Computed values

| Formula | Space group | System | Method | Remark | Result |
|---|---|---|---|---|---|
| monoclinic AlB2N3 | Cm | neutral nitrogen vacancy defect (v_N) (next to 2 B), 30-atom cell, from the pure elements | rSCAN | doubtful: it includes the strain energy of another functional's geometry | E_f 5.85 eV |
| keatite (SiO2) | - | (001) surface plane, 9.1 Å film | PBEsol | - | average distance from each atom to its closest neighbor 1.611 angstrom; vertical distance between the film's topmost and bottommost nuclei 9.158 angstrom; shortest interatomic distance d_min 1.523 angstrom |